Relaxed structures from a DFT study of an As vacancy near the interface of Al2O3 on As-terminated GaAs(001)

They can include metastable forms and reference structures, such as a clean host or a free molecule. Learned potentials proposed many of the starting structures, and made any amorphous part.

A periodic cell (Al56As55Ga48H4O78, charge -1), relaxed in r2SCAN:
241
Lattice="11.3358 0 0 0 11.3358 0 -0.0883 -0.3394 31.3893" pbc="T T T"
As 9.561 3.47 0.208
As 3.618 3.574 0.282
As 1.135 6.588 0.304
As 0.846 0.429 0.399
As 7.504 7.338 0.35
H 0.063 5.533 0.522
As 10.29 10.053 0.572
As 4.825 10.178 0.746
As 6.535 0.618 0.934
Ga 8.526 5.34 1.492
Ga 11.15 2.534 1.735
Ga 2.691 5.307 1.73
Ga 5.347 2.71 1.778
Ga 0.013 8.102 1.847
Ga 5.853 8.208 1.912
Ga 2.725 11.044 1.913
Ga 8.542 10.971 2.105
As 7.024 4.007 3.053
As 4.194 6.776 3.104
As 1.304 3.892 3.207
As 9.82 6.723 3.175
As 4.093 1.195 3.307
As 1.404 9.52 3.289
As 9.896 1.172 3.362
As 7.109 9.569 3.48
Ga 8.372 2.618 4.629
Ga 11.24 5.325 4.62
Ga 5.606 5.363 4.552
Ga 2.683 2.561 4.73
Ga 2.808 8.102 4.681
Ga 11.301 10.985 4.701
Ga 5.567 11.065 4.698
Ga 8.517 8.089 4.768
As 4.177 3.986 6.045
As 1.338 1.082 6.125
As 7.012 1.155 6.056
As 9.82 3.963 6.088
As 1.312 6.734 6.08
As 7 6.712 6.081
As 4.175 9.589 6.073
As 9.897 9.577 6.126
Ga 5.563 2.531 7.464
Ga 11.234 2.507 7.507
Ga 2.733 5.343 7.498
Ga 8.448 5.384 7.542
Ga 5.646 8.212 7.477
Ga 2.761 10.991 7.528
Ga 8.438 11.037 7.482
Ga 11.232 8.136 7.589
As 4.18 1.113 8.897
As 9.845 1.095 8.934
As 1.304 3.94 8.923
As 7.055 3.889 8.901
As 4.158 6.829 8.881
As 1.369 9.547 8.929
As 7.022 9.643 8.883
As 9.714 6.827 9.047
Ga 5.346 5.107 10.052
Ga 2.734 2.488 10.315
Ga 5.565 10.992 10.324
Ga 11.268 10.951 10.321
Ga 8.449 2.496 10.407
Ga 11.186 5.353 10.35
Ga 2.81 8.232 10.431
Ga 8.095 8.169 10.577
As 1.359 1.035 11.705
As 1.378 6.691 11.729
As 9.851 9.523 11.725
As 7.083 1.008 11.76
As 4.212 3.892 11.763
As 9.705 4.054 11.816
As 4.413 9.442 11.791
Ga 6.69 7.522 12.747
Ga 11.205 2.498 13.027
Ga 5.749 2.512 13.137
Ga 11.246 8.06 13.125
Ga 2.903 10.918 13.058
Ga 2.839 5.357 13.208
Ga 8.543 10.935 13.233
Ga 8.193 5.491 13.394
As 4.528 6.814 14.312
As 1.402 3.74 14.43
As 1.428 9.458 14.414
As 4.287 1.113 14.452
As 7.119 9.359 14.493
As 9.992 1.064 14.555
As 9.952 6.682 14.723
As 7.052 3.792 14.777
Ga 2.963 8.098 15.743
Ga 5.692 10.966 15.798
Ga 11.277 4.985 15.928
Ga 0.182 10.931 15.878
Ga 2.854 2.441 15.967
Ga 5.464 5.264 15.974
Ga 8.568 2.338 16.127
Ga 8.602 8.215 16.12
As 1.999 6.035 16.946
As 3.739 10.107 17.112
As 9.64 10.14 17.131
As 1.921 0.55 17.376
As 3.728 4.299 17.424
As 7.069 0.85 17.508
As 10.139 3.555 17.531
As 7.055 6.676 17.47
H 5.93 1.899 17.672
H 1.573 6.379 18.363
Al 8.699 5.205 18.55
Al 10.089 9.827 19.382
Al 4.282 10.241 19.452
O 9.758 6.104 19.642
Al 6.433 7.374 19.686
O 10.947 8.311 19.941
O 5.114 8.724 20.005
O 5.321 0.275 20.07
O 8.197 4.34 20.135
O 8.471 10.122 20.113
Al 7.301 0.107 20.201
O 2.754 1.983 20.236
O 2.285 7.489 20.204
O 2.623 10.291 20.151
Al 1.522 0.552 20.366
O 5.503 3.237 20.406
O 5.164 6.244 20.442
Al 1.24 9.061 20.361
O 0.108 10.634 20.392
O 8.271 1.592 20.532
Al 4.468 1.781 20.547
O 0.291 1.941 20.595
O 0.385 4.624 20.582
Al 1.582 5.906 20.723
Al 3.988 7.547 20.686
Al 7.268 3.061 20.794
O 2.872 4.672 20.774
O 7.772 7.736 20.767
Al 1.56 3.259 20.89
Al 9.91 4.743 20.865
Al 9.618 7.409 20.87
Al 4.619 4.688 21.112
Al 10.003 1.643 21.251
Al 7.907 9.233 21.826
O 9.72 3.257 22.035
O 9.757 6.042 22.117
O 9.637 8.871 22.128
O 1.108 9.044 22.14
O 7.216 10.905 22.076
O 1.83 0.591 22.246
O 4.43 1.698 22.325
Al 10.964 10.092 22.337
O 3.805 7.706 22.424
O 10.155 0.366 22.451
O 1.375 6.361 22.45
O 7.034 2.924 22.578
O 1.516 3.433 22.846
O 4.857 4.524 22.842
Al 3.453 0.38 23.005
Al 2.109 7.901 22.987
O 4.178 10.227 22.978
O 6.719 8.509 23.157
Al 4.979 8.789 23.254
Al 5.467 2.625 23.424
Al 8.6 3.065 23.394
Al 1.392 1.781 23.502
Al 1.35 5.055 23.635
Al 7.514 0.217 23.705
Al 9.558 5.949 23.832
O 8.656 1.534 24.18
O 11.202 10.279 24.152
O 6.025 0.936 24.344
O 8.543 4.516 24.358
O 8.781 7.382 24.449
Al 10.056 0.374 24.451
O 2.771 1.135 24.476
O -0.001 1.723 24.506
O 8.656 10.405 24.531
Al 4.626 5.06 24.584
O 11.14 5.412 24.555
O 2.766 5.593 24.577
O 2.081 8.461 24.649
Al 6.773 7.657 24.811
O 4.998 3.328 24.947
O 4.953 8.217 24.929
O 6.328 5.924 25.021
Al 9.141 8.89 25.32
Al 0.795 9.499 25.368
Al 7.558 4.895 25.838
Al 3.505 8.989 25.783
O 4.263 10.584 25.942
Al 5.617 0.367 25.977
Al 2.862 0.538 26.165
Al -0.007 1.971 26.258
Al 10.853 5.084 26.337
O 7.603 8.508 26.261
O 10.744 8.755 26.282
Al 2.722 6.023 26.372
O 1.919 10.337 26.363
O 10.321 0.518 26.476
O 4.159 5.047 26.47
O 9.061 5.622 26.634
Al 4.763 3.398 26.725
O 10.644 3.451 26.706
O 4.456 1.515 26.817
O 1.678 1.831 26.823
O 6.987 0.06 26.919
O 6.596 3.853 26.968
O 1.103 5.622 26.962
O 3.162 7.679 26.954
Al 7.74 8.395 27.991
Al 11.13 8.727 28.097
Al 10.312 0.375 28.252
O 3.838 3.178 28.405
Al 8.88 5.622 28.412
O 7.468 6.728 28.514
Al 6.933 0.144 28.634
Al 1.606 2.333 28.564
O 9.426 8.634 28.619
Al 4.434 1.418 28.73
Al 6.826 3.574 28.745
O 1.03 7.631 28.673
Al 2.953 7.715 28.75
O 0.194 10.394 28.656
O 11.12 1.85 28.786
O 8.503 3.994 28.923
O 10.548 5.462 28.875
Al 1.032 5.738 28.898
O 5.126 -0.228 28.991
O 6.245 1.929 28.981
O 2.902 5.901 29.049
O 8.794 0.042 29.1
O 2.636 0.925 29.079
O 1.08 3.893 29.202
O 7.116 9.541 29.211
O 4.843 7.8 29.288
Al 10.536 3.58 29.386
O 5.681 4.876 29.405
O 2.931 9.441 29.37
Al 3.915 4.501 29.621
Al 1.744 10.765 29.576
Al 6.123 6.584 29.748
Al 4.746 9.558 29.74
Al 8.805 9.763 29.947
H 6.83 0.437 30.867

A periodic cell (Al56As55Ga48H4O78, charge -4, net moment 1 μB), relaxed in r2SCAN:
241
Lattice="11.3358 0 0 0 11.3358 0 -0.0883 -0.3394 31.3893" pbc="T T T"
As 9.579 3.438 0.21
As 3.647 3.584 0.267
As 1.115 6.581 0.288
As 7.478 7.255 0.332
As 1.09 0.559 0.422
H 0.051 5.522 0.518
As 10.228 10.08 0.508
As 4.878 10.165 0.724
As 6.564 0.619 0.921
Ga 8.517 5.297 1.497
Ga 11.229 2.483 1.682
Ga 2.696 5.311 1.719
Ga 5.377 2.704 1.774
Ga 11.28 8.163 1.765
Ga 5.875 8.186 1.896
Ga 2.828 11.089 1.904
Ga 8.554 10.925 2.068
As 7.044 3.98 3.071
As 9.829 6.719 3.142
As 4.213 6.768 3.091
As 1.318 3.881 3.19
As 1.432 9.529 3.215
As 9.917 1.15 3.314
As 4.165 1.197 3.338
As 7.117 9.55 3.473
Ga 8.414 2.575 4.626
Ga 11.247 5.323 4.596
Ga 5.621 5.355 4.564
Ga 2.819 8.116 4.641
Ga 2.711 2.561 4.729
Ga -0.005 10.976 4.656
Ga 5.609 11.048 4.729
Ga 8.525 8.067 4.76
As 1.358 6.714 6.026
As 1.352 1.073 6.108
As 7.046 1.144 6.075
As 4.202 3.973 6.054
As 9.834 3.952 6.077
As 7.013 6.702 6.098
As 4.188 9.576 6.077
As 9.922 9.569 6.093
Ga 5.61 2.545 7.505
Ga 11.248 2.498 7.505
Ga 2.765 5.351 7.503
Ga 11.313 8.133 7.508
Ga 5.617 8.168 7.523
Ga 2.78 10.993 7.535
Ga 8.46 11.016 7.485
Ga 8.429 5.321 7.567
As 4.207 1.103 8.904
As 9.852 1.088 8.939
As 1.343 3.911 8.912
As 4.152 6.769 8.908
As 9.848 6.784 8.937
As 1.363 9.557 8.923
As 7.04 9.623 8.89
As 6.984 3.933 8.972
Ga 2.77 2.485 10.35
Ga 11.28 10.964 10.348
Ga 8.421 2.505 10.379
Ga 11.252 5.332 10.352
Ga 5.563 5.418 10.409
Ga 2.83 8.235 10.401
Ga 8.383 8.198 10.401
Ga 5.564 10.97 10.365
As 1.395 1.008 11.725
As 4.178 3.914 11.742
As 1.396 6.697 11.748
As 7.066 1.028 11.779
As 9.787 3.978 11.799
Ga 7.127 6.649 11.764
As 4.415 9.405 11.819
As 9.866 9.574 11.773
Ga 11.237 2.438 13.049
Ga 5.683 2.544 13.125
Ga 11.246 8.052 13.139
Ga 2.929 10.888 13.074
Ga 2.84 5.341 13.264
Ga 8.414 10.888 13.304
Ga 8.369 5.395 13.422
As 4.457 6.864 14.391
As 4.286 1.11 14.496
As 1.364 3.741 14.479
As 6.895 9.309 14.456
As 1.409 9.457 14.461
As 9.937 1.052 14.56
As 7.022 3.812 14.782
As 9.962 6.706 14.79
Ga 2.919 8.088 15.831
Ga 5.734 10.979 15.834
Ga 0.13 10.941 15.89
Ga 2.829 2.43 15.984
Ga 11.284 5.004 16.001
Ga 5.408 5.281 15.99
Ga 8.477 8.287 16.046
Ga 8.537 2.364 16.134
As 2 5.969 17.132
As 3.719 10.134 17.134
As 9.589 10.147 17.143
As 1.876 0.551 17.407
As 3.741 4.226 17.486
As 7.021 6.692 17.483
As 7.054 0.899 17.575
As 10.094 3.565 17.569
H 5.924 1.952 17.778
Al 8.663 5.233 18.559
H 1.433 6.033 18.589
Al 10.072 9.841 19.376
Al 4.258 10.266 19.458
O 9.738 6.125 19.651
Al 6.414 7.396 19.684
O 10.934 8.328 19.959
O 5.106 8.757 20.032
O 5.287 0.299 20.089
O 8.46 10.149 20.133
Al 7.289 0.143 20.159
O 8.163 4.376 20.168
O 2.281 7.544 20.212
O 2.608 10.323 20.184
Al 1.498 0.576 20.346
O 2.728 2.01 20.254
O 5.481 3.259 20.425
Al 1.228 9.09 20.37
O 0.084 10.651 20.405
Al 4.442 1.806 20.544
O 5.138 6.272 20.452
O 8.256 1.62 20.562
O 0.267 1.959 20.608
O 0.35 4.63 20.613
Al 1.551 5.932 20.636
Al 3.973 7.581 20.695
Al 7.244 3.083 20.805
O 2.841 4.693 20.777
O 7.752 7.761 20.774
Al 1.535 3.281 20.905
Al 9.884 4.761 20.869
Al 9.597 7.43 20.875
Al 4.586 4.713 21.104
Al 9.983 1.665 21.263
Al 7.888 9.269 21.813
O 9.703 3.277 22.054
O 9.729 6.064 22.122
O 9.613 8.892 22.137
O 7.19 10.931 22.08
O 1.086 9.069 22.151
O 1.797 0.614 22.253
O 4.401 1.723 22.328
Al 10.941 10.112 22.335
O 1.357 6.378 22.408
O 3.787 7.732 22.434
O 10.131 0.384 22.463
O 7.01 2.952 22.593
O 4.829 4.557 22.837
O 1.494 3.45 22.861
Al 3.42 0.405 23
Al 2.082 7.909 22.976
O 4.152 10.256 23.008
O 6.695 8.534 23.158
Al 4.956 8.816 23.258
Al 5.441 2.645 23.424
Al 8.578 3.087 23.404
Al 1.366 1.798 23.516
Al 1.328 5.088 23.608
Al 7.489 0.24 23.702
Al 9.541 5.975 23.833
O 8.633 1.555 24.19
O 11.162 10.279 24.158
O 6.002 0.965 24.341
O 8.525 4.544 24.359
O 8.765 7.408 24.45
Al 10.029 0.385 24.458
O 2.752 1.154 24.479
O -0.026 1.719 24.518
O 11.125 5.452 24.547
O 8.625 10.427 24.536
Al 4.596 5.09 24.574
O 2.735 5.624 24.569
O 2.05 8.469 24.643
Al 6.749 7.685 24.806
O 4.959 3.356 24.936
O 4.928 8.243 24.932
O 6.31 5.951 25.013
Al 9.123 8.914 25.324
Al 0.766 9.505 25.37
Al 7.543 4.929 25.838
Al 3.471 9.019 25.78
Al 5.593 0.393 25.973
O 4.243 10.607 25.956
Al 2.839 0.565 26.175
O 7.574 8.53 26.248
Al -0.047 1.977 26.275
Al 10.837 5.108 26.332
O 10.721 8.774 26.297
O 1.901 10.355 26.341
Al 2.693 6.047 26.374
O 10.29 0.517 26.489
O 4.139 5.08 26.454
O 9.047 5.654 26.633
Al 4.739 3.428 26.717
O 10.601 3.472 26.654
O 4.442 1.548 26.8
O 1.649 1.866 26.8
O 6.969 0.09 26.904
O 6.58 3.87 26.942
O 3.132 7.705 26.947
O 1.079 5.641 26.966
Al 7.706 8.397 27.977
Al 11.098 8.753 28.129
Al 10.284 0.367 28.276
O 3.808 3.205 28.384
Al 8.863 5.642 28.416
Al 1.591 2.348 28.549
O 7.436 6.73 28.491
Al 6.913 0.165 28.621
O 9.38 8.65 28.607
Al 4.419 1.445 28.717
O 11.091 1.868 28.749
Al 6.811 3.593 28.724
O 1.009 7.654 28.678
Al 2.942 7.738 28.749
O 0.194 10.416 28.675
O 8.483 4.01 28.91
O 10.529 5.472 28.876
Al 1.013 5.761 28.931
O 5.112 -0.196 28.98
O 2.637 0.932 28.989
O 6.228 1.955 28.956
O 2.885 5.917 29.029
O 8.747 0.02 29.092
O 1.06 3.902 29.193
O 7.031 9.53 29.174
O 5.657 4.881 29.349
O 4.826 7.797 29.266
Al 10.521 3.591 29.412
O 2.942 9.461 29.36
Al 3.899 4.518 29.616
Al 1.765 10.798 29.6
Al 6.095 6.576 29.743
Al 4.784 9.565 29.716
Al 8.709 9.733 29.989
H 6.869 0.442 30.853

A periodic cell (Al56As55Ga48H4O78, charge -4, net moment 1 μB), relaxed in r2SCAN:
241
Lattice="11.3358 0 0 0 11.3358 0 -0.0883 -0.3394 31.3893" pbc="T T T"
As 9.631 3.459 0.056
As 3.65 3.564 0.256
As 1.089 6.552 0.257
As 7.485 7.242 0.306
As 1.102 0.55 0.404
H 0.03 5.49 0.491
As 10.244 10.069 0.501
As 4.884 10.155 0.721
As 6.571 0.608 0.912
Ga 8.544 5.26 1.421
Ga 11.216 2.491 1.598
Ga 2.686 5.297 1.697
Ga 11.281 8.145 1.746
Ga 5.383 2.688 1.767
Ga 5.884 8.173 1.88
Ga 2.83 11.077 1.893
Ga 8.562 10.915 2.056
As 7.062 3.974 3.033
As 9.826 6.694 3.108
As 4.213 6.757 3.064
As 1.306 3.864 3.157
As 1.435 9.514 3.197
As 4.166 1.186 3.327
As 9.926 1.161 3.271
As 7.124 9.538 3.458
Ga 5.631 5.345 4.534
Ga 8.421 2.569 4.599
Ga 11.248 5.313 4.571
Ga 2.825 8.105 4.623
Ga -0.003 10.979 4.624
Ga 2.707 2.557 4.705
Ga 8.534 8.05 4.737
Ga 5.614 11.037 4.715
As 4.207 3.966 6.028
As 1.361 6.703 6.005
As 1.353 1.066 6.089
As 7.054 1.137 6.053
As 9.837 3.944 6.058
As 7.016 6.693 6.078
As 4.191 9.566 6.063
As 9.928 9.563 6.065
Ga 5.613 2.537 7.483
Ga 11.25 2.491 7.49
Ga 2.771 5.343 7.485
Ga -0.017 8.129 7.487
Ga 5.621 8.159 7.508
Ga 2.781 10.987 7.519
Ga 8.466 11.007 7.466
Ga 8.432 5.313 7.551
As 4.21 1.098 8.889
As 9.855 1.081 8.925
As 1.347 3.905 8.898
As 4.154 6.761 8.894
As 9.854 6.779 8.919
As 1.365 9.55 8.91
As 7.045 9.617 8.875
As 6.987 3.923 8.955
Ga 2.774 2.479 10.339
Ga 11.257 5.327 10.34
Ga 11.281 10.958 10.339
Ga 8.423 2.498 10.369
Ga 5.565 5.406 10.394
Ga 2.833 8.229 10.39
Ga 8.388 8.191 10.388
Ga 5.568 10.966 10.353
As 1.398 1.003 11.717
As 4.18 3.909 11.736
Ga 7.131 6.639 11.747
As 1.398 6.694 11.741
As 7.066 1.025 11.773
As 9.79 3.973 11.789
As 4.417 9.401 11.809
As 9.865 9.571 11.767
Ga 11.239 2.434 13.044
Ga 5.683 2.54 13.124
Ga 11.247 8.051 13.134
Ga 2.931 10.883 13.069
Ga 2.843 5.339 13.26
Ga 8.415 10.887 13.303
Ga 8.369 5.393 13.415
As 4.463 6.865 14.388
As 4.286 1.107 14.496
As 1.362 3.741 14.478
As 6.895 9.312 14.463
As 1.411 9.454 14.459
As 9.938 1.052 14.563
As 7.023 3.812 14.781
As 9.958 6.707 14.786
Ga 2.918 8.082 15.83
Ga 5.732 10.979 15.842
Ga 0.134 10.94 15.892
Ga 2.827 2.43 15.984
Ga 11.28 5.007 15.999
Ga 5.411 5.284 15.993
Ga 8.54 2.371 16.138
Ga 8.478 8.288 16.052
As 1.996 5.973 17.129
As 3.716 10.13 17.143
As 9.6 10.142 17.155
As 1.876 0.552 17.413
As 3.739 4.231 17.486
As 7.02 6.7 17.499
As 7.052 0.904 17.579
As 10.09 3.579 17.577
H 5.923 1.957 17.782
Al 8.665 5.246 18.581
H 1.447 6.059 18.585
Al 10.065 9.841 19.394
Al 4.246 10.267 19.471
O 9.729 6.135 19.687
Al 6.413 7.403 19.704
O 10.926 8.333 19.988
O 5.281 0.299 20.095
O 5.095 8.76 20.052
O 8.45 10.15 20.142
Al 7.285 0.149 20.16
O 8.157 4.382 20.185
O 2.265 7.545 20.244
O 2.596 10.333 20.205
O 2.717 2.014 20.272
Al 1.482 0.588 20.36
O 5.471 3.255 20.426
Al 1.216 9.098 20.4
O 0.07 10.662 20.428
O 5.131 6.274 20.46
O 8.257 1.624 20.56
Al 4.433 1.803 20.553
O 0.255 1.973 20.603
O 0.34 4.639 20.635
Al 1.537 5.938 20.681
Al 3.964 7.58 20.711
Al 7.236 3.081 20.804
O 2.829 4.7 20.799
O 7.75 7.767 20.801
Al 1.524 3.286 20.928
Al 9.874 4.771 20.9
Al 9.595 7.438 20.916
Al 4.58 4.712 21.104
Al 9.979 1.676 21.268
Al 7.884 9.283 21.827
O 9.695 3.282 22.066
O 7.193 10.946 22.09
O 9.734 6.068 22.165
O 9.61 8.918 22.165
O 1.076 9.081 22.18
O 1.754 0.636 22.277
O 4.386 1.713 22.335
Al 10.94 10.146 22.365
O 10.137 0.425 22.496
O 1.33 6.383 22.451
O 3.778 7.734 22.451
O 7 2.929 22.59
O 4.833 4.551 22.831
O 1.472 3.456 22.886
Al 3.382 0.412 23.005
Al 2.073 7.914 22.999
O 4.116 10.261 23.024
O 6.684 8.555 23.166
Al 4.944 8.833 23.265
Al 5.433 2.628 23.426
Al 8.564 3.08 23.405
Al 1.328 1.812 23.564
Al 7.499 0.246 23.714
Al 1.303 5.086 23.653
Al 9.537 5.956 23.882
O 8.623 1.568 24.225
O 11.187 10.338 24.184
O 6.005 0.962 24.351
O 8.495 4.53 24.359
Al 10.031 0.422 24.519
O 2.732 1.153 24.492
O 8.753 7.408 24.453
O -0.05 1.804 24.608
Al 4.587 5.084 24.561
O 11.103 5.401 24.627
O 2.743 5.632 24.565
O 8.638 10.438 24.55
O 2.044 8.476 24.666
Al 6.737 7.69 24.803
O 4.932 3.347 24.928
O 4.924 8.258 24.939
O 6.285 5.955 24.999
Al 9.113 8.914 25.324
Al 0.767 9.523 25.386
Al 7.503 4.922 25.822
Al 3.474 9.03 25.792
Al 5.603 0.394 25.983
O 4.246 10.618 25.972
Al 2.843 0.573 26.187
O 7.561 8.543 26.242
O 10.717 8.77 26.292
Al -0.048 1.996 26.394
Al 2.715 6.061 26.362
O 1.903 10.366 26.362
O 10.282 0.52 26.508
O 4.142 5.076 26.457
Al 10.821 5.14 26.463
O 8.991 5.654 26.6
Al 4.72 3.42 26.706
O 4.457 1.554 26.812
O 1.687 1.907 26.793
O 6.98 0.092 26.915
O 10.594 3.492 26.92
O 6.555 3.854 26.927
O 1.124 5.641 26.956
O 3.153 7.709 26.953
Al 7.688 8.413 27.968
Al 11.094 8.722 28.127
Al 10.305 0.32 28.291
O 3.745 3.189 28.394
Al 8.828 5.685 28.384
Al 1.71 2.383 28.544
O 7.4 6.747 28.467
Al 6.928 0.161 28.633
O 9.372 8.627 28.6
Al 4.436 1.432 28.725
O 11.177 1.798 28.697
Al 6.808 3.597 28.707
O 10.539 5.533 28.677
O 1.028 7.651 28.674
O 0.201 10.373 28.676
Al 2.955 7.739 28.752
O 8.475 4.044 28.856
Al 1.033 5.769 28.926
O 5.131 -0.2 28.985
O 2.665 0.905 28.972
O 6.229 1.962 28.96
O 8.763 0.002 29.101
Al 10.526 3.559 29.113
O 1.051 3.914 29.129
O 2.9 5.922 29.051
O 7.034 9.532 29.181
O 5.647 4.873 29.33
O 4.829 7.8 29.264
O 2.954 9.459 29.36
Al 3.897 4.515 29.624
Al 1.771 10.789 29.586
Al 6.083 6.572 29.733
Al 4.79 9.564 29.718
Al 8.711 9.708 29.998
H 6.874 0.439 30.843

A periodic cell (Al56As55Ga48H4O78, charge -1), relaxed in r2SCAN:
241
Lattice="11.3358 0 0 0 11.3358 0 -0.0883 -0.3394 31.3893" pbc="T T T"
As 9.622 3.474 0.087
As 3.637 3.548 0.284
As 1.129 6.55 0.288
As 7.518 7.305 0.345
As 0.867 0.407 0.402
H 0.062 5.49 0.51
As 10.313 10.027 0.573
As 4.844 10.161 0.753
As 6.556 0.596 0.937
Ga 8.562 5.281 1.453
Ga 11.153 2.53 1.679
Ga 2.7 5.285 1.728
Ga 5.374 2.689 1.79
Ga 0.031 8.069 1.848
Ga 5.882 8.194 1.92
Ga 2.747 11.023 1.926
Ga 8.564 10.944 2.112
As 7.071 3.957 3.063
As 4.232 6.744 3.093
As 1.309 3.866 3.198
As 9.826 6.688 3.158
As 4.121 1.175 3.32
As 9.923 1.161 3.34
As 1.434 9.485 3.293
As 7.127 9.562 3.499
Ga 5.655 5.337 4.553
Ga 11.248 5.301 4.617
Ga 8.396 2.543 4.671
Ga 2.712 2.553 4.729
Ga 2.867 8.075 4.679
Ga -0.014 10.966 4.685
Ga 5.602 11.075 4.748
Ga 8.523 8.046 4.764
As 4.24 3.952 6.041
As 1.376 6.687 6.05
As 1.366 1.058 6.11
As 9.823 3.935 6.096
As 7.021 6.686 6.109
As 9.908 9.545 6.103
As 4.23 9.56 6.097
As 7.042 1.121 6.177
Ga 11.244 2.469 7.483
Ga 2.81 5.311 7.487
Ga -0.021 8.126 7.496
Ga 2.812 10.988 7.513
Ga 5.638 2.62 7.585
Ga 8.425 5.307 7.587
Ga 5.659 8.164 7.551
Ga 8.444 10.895 7.58
As 4.267 1.064 8.9
As 9.827 1.082 8.919
As 1.409 3.844 8.859
As 9.895 6.726 8.932
As 4.171 6.769 8.904
As 1.349 9.579 8.883
As 6.949 4.096 9.117
As 7.14 9.38 9.084
Ga 0.006 5.276 10.249
Ga 2.821 2.455 10.311
Ga 8.406 2.53 10.327
Ga 2.751 8.183 10.296
Ga 5.698 10.956 10.299
Ga 11.259 10.965 10.3
Ga 5.537 5.716 10.688
Ga 8.521 7.753 10.767
As 1.392 1.009 11.675
As 4.188 3.935 11.713
As 9.868 3.951 11.675
As 1.382 6.69 11.714
As 4.245 9.546 11.667
As 7.079 1.053 11.757
As 9.893 9.545 11.752
Ga 5.643 7.71 12.614
Ga 8.547 5.69 12.901
Ga 11.231 2.422 13.013
Ga 5.707 2.605 13.086
Ga -0.023 8.113 13.125
Ga 2.874 10.98 13.131
Ga 2.754 5.26 13.187
Ga 8.458 10.906 13.206
As 4.296 1.175 14.449
As 6.956 9.317 14.387
As 9.916 1.062 14.516
As 1.329 3.718 14.457
As 7.12 4.071 14.476
As 4.277 6.773 14.452
As 1.418 9.505 14.472
As 9.951 6.751 14.658
Ga 5.695 11.011 15.763
Ga 11.218 5.015 15.907
Ga 5.511 5.28 15.936
Ga 2.859 8.16 15.903
Ga 0.097 10.973 15.889
Ga 2.826 2.454 15.971
Ga 8.504 2.501 15.963
Ga 8.496 8.234 16.023
As 1.956 6.019 16.997
As 9.549 10.132 17.105
As 3.729 10.182 17.127
As 1.863 0.585 17.385
As 7.023 1.003 17.412
As 3.757 4.298 17.397
As 10.072 3.584 17.48
As 7.034 6.695 17.467
H 5.845 2.013 17.552
H 1.497 6.223 18.436
Al 8.681 5.231 18.562
Al 10.039 9.841 19.368
Al 4.258 10.266 19.467
O 9.738 6.121 19.665
Al 6.406 7.396 19.689
O 10.908 8.337 19.942
O 5.085 8.745 20.011
O 5.325 0.299 20.07
O 8.178 4.36 20.146
O 8.417 10.144 20.104
O 2.733 2 20.248
O 2.249 7.512 20.218
O 2.594 10.318 20.164
Al 7.27 0.133 20.257
Al 1.487 0.578 20.361
O 5.481 3.255 20.408
O 5.135 6.265 20.439
Al 1.201 9.087 20.368
O 0.068 10.659 20.38
O 8.251 1.611 20.533
Al 4.449 1.8 20.55
O 0.263 1.969 20.582
O 0.356 4.638 20.601
Al 1.55 5.924 20.736
Al 3.956 7.566 20.689
Al 7.246 3.079 20.795
O 2.845 4.692 20.782
O 7.749 7.753 20.773
Al 1.537 3.276 20.912
Al 9.886 4.766 20.892
Al 9.597 7.429 20.89
Al 4.594 4.706 21.112
Al 9.986 1.666 21.254
Al 7.878 9.245 21.837
O 9.696 3.274 22.044
O 9.741 6.063 22.148
O 9.611 8.908 22.134
O 1.072 9.067 22.147
O 7.208 10.927 22.1
O 1.776 0.623 22.255
O 4.408 1.698 22.326
O 3.775 7.723 22.428
Al 10.939 10.131 22.355
O 10.145 0.411 22.472
O 1.336 6.375 22.471
O 7.012 2.916 22.578
O 4.844 4.534 22.836
O 1.486 3.448 22.863
Al 3.404 0.393 22.997
Al 2.077 7.919 22.991
O 4.147 10.246 22.963
O 6.691 8.53 23.159
Al 4.948 8.81 23.257
Al 5.449 2.614 23.429
Al 8.575 3.07 23.399
Al 1.349 1.802 23.54
Al 7.514 0.23 23.732
Al 1.318 5.068 23.664
Al 9.54 5.946 23.869
O 8.642 1.554 24.214
O 11.208 10.336 24.167
O 6.019 0.944 24.357
O 8.505 4.517 24.358
Al 10.051 0.413 24.511
O 2.744 1.137 24.478
O 8.758 7.396 24.45
O -0.028 1.8 24.583
Al 4.603 5.062 24.574
O 11.108 5.381 24.614
O 2.757 5.608 24.572
O 8.658 10.421 24.551
O 2.061 8.478 24.654
Al 6.745 7.67 24.812
O 4.959 3.327 24.938
O 4.931 8.238 24.929
O 6.295 5.936 25.013
Al 9.12 8.895 25.332
Al 0.782 9.521 25.377
Al 7.514 4.899 25.832
Al 3.487 9.008 25.793
O 4.257 10.599 25.945
Al 5.618 0.372 25.992
Al 2.86 0.551 26.168
O 7.578 8.52 26.263
O 10.732 8.76 26.279
Al -0.013 1.995 26.361
Al 10.83 5.116 26.438
Al 2.726 6.038 26.366
O 1.917 10.348 26.371
O 10.312 0.525 26.493
O 4.147 5.046 26.47
O 9.008 5.628 26.612
Al 4.736 3.394 26.719
O 4.461 1.523 26.828
O 1.706 1.868 26.813
O 6.99 0.064 26.931
O 10.627 3.473 26.918
O 6.564 3.842 26.955
O 1.125 5.627 26.954
O 3.166 7.688 26.956
Al 7.719 8.405 27.993
Al 11.123 8.702 28.101
Al 10.332 0.334 28.268
O 3.772 3.163 28.417
Al 8.847 5.655 28.395
O 7.435 6.74 28.504
Al 6.943 0.139 28.649
Al 1.71 2.362 28.562
O 9.415 8.617 28.614
Al 4.443 1.405 28.744
O 11.195 1.794 28.736
Al 6.817 3.577 28.733
O 10.551 5.506 28.72
O 1.042 7.629 28.674
O 0.201 10.359 28.658
Al 2.965 7.716 28.754
O 8.49 4.017 28.879
Al 1.045 5.748 28.903
O 5.139 -0.235 28.996
O 6.239 1.935 28.984
O 8.808 0.025 29.108
O 2.658 0.9 29.069
Al 10.546 3.553 29.135
O 1.074 3.903 29.148
O 2.912 5.904 29.061
O 7.117 9.543 29.224
O 4.846 7.799 29.289
O 5.668 4.868 29.389
O 2.939 9.437 29.374
Al 3.908 4.496 29.636
Al 1.749 10.756 29.577
Al 6.111 6.577 29.755
Al 4.752 9.555 29.751
Al 8.809 9.742 29.962
H 6.849 0.415 30.867
